formula; symmetry; system; theory; remark; highest optical phonon frequency at Γ [cm^-1]
tetragonal LaAgBi2; P4/nmm; -; N12; "doubtful: it relaxed to a cell whose proportions differ from the given one's by over 8%; without LO-TO splitting"; 134
monoclinic PNO2F6; C2/m; -; rVV10; without LO-TO splitting; 2307
tetragonal SrRhGeSi2; I4mm; -; PBEsol; without LO-TO splitting; 353
hexagonal Y3CuPbS7; P63; -; HSE06; without LO-TO splitting; 360
Nb5Ni; P4/mmm; -; HSEsol; without LO-TO splitting; 239
Sc4S; R-3m; at 0.5 GPa; PBEsol; without LO-TO splitting; 364
SrGeN2O8; C2/m; -; r²SCAN; without LO-TO splitting; 1113
orthorhombic Mo2PtNi; Pmm2; -; EAM (force field); without LO-TO splitting; 200
orthorhombic Ni2PdS4; Cmmm; at 6 gigapascals; r²SCAN; without LO-TO splitting; 334
tetragonal Ag2AlGaS4; I-4; -; PBEsol; without LO-TO splitting; 425
rhombohedral Mg2Hg3STe4; R3m; -; MACE-MPA-0 (machine-learned potential); without LO-TO splitting; 250
trigonal CaSr2As2; P-3m1; -; PBEsol; without LO-TO splitting; 170
tetragonal Hf3Ag; P4/mmm; -; r²SCAN; without LO-TO splitting; 154
cubic Cs2NaRhF6; Fm-3m; biaxially strained by +1.5% in the (001) plane; r²SCAN; without LO-TO splitting; 507
LiAgAl2Se4; I-42m; -; PBEsol; without LO-TO splitting; 407
tetragonal AgTlS2; P-4m2; -; MACE-MPA-0+D3(BJ) (machine-learned potential); without LO-TO splitting; 251
Sc6Sn2N; Fm-3m; -; PBEsol; without LO-TO splitting; 473
BaAg2Cl8; I422; -; PBEsol; without LO-TO splitting; 343
Hf2ZrSeTe5; P3m1; -; r2SCAN+D3(BJ); without LO-TO splitting; 227
weberite-type La3TaO7; Cmcm; -; r²SCAN; without LO-TO splitting; 843
Y2RhAuAl4; Amm2; -; PET-OMAD-S (machine-learned potential); without LO-TO splitting; 367
rhombohedral In5NAs3Sb; R3m; at 1 gigapascals; PBEsol; without LO-TO splitting; 500
LiNbIrIn; F-43m; -; PET-OMat-S (machine-learned potential); without LO-TO splitting; 388
Ti2BC; Amm2; -; PET-MAD-S 1.6 (machine-learned potential); without LO-TO splitting; 670
monoclinic SrCaGe2Se4; P2/m; biaxially strained by -2.4% in the (001) plane; PBEsol; without LO-TO splitting; 213
hexagonal Mn3Ge; P63/mmc; biaxially strained by -1.2% in the (11-20) plane; r²SCAN; without LO-TO splitting; 282
cubic ScZrRhCu; F-43m; -; HISS; without LO-TO splitting; 242
rhombohedral Ti2Ru3P2; R3m; -; PET-MAD-S 1.6 (machine-learned potential); without LO-TO splitting; 333
MgGa2Se2Te2; C2; -; BEEF-vdW; without LO-TO splitting; 251
rhombohedral AlBiSbInO6; R3; at 2 gigapascals; PBEsol; without LO-TO splitting; 682
SiGeO4; I41md; -; r²SCAN; without LO-TO splitting; 914
tetragonal manganese aluminum germanide; I4mm; -; BEEF-vdW; without LO-TO splitting; 390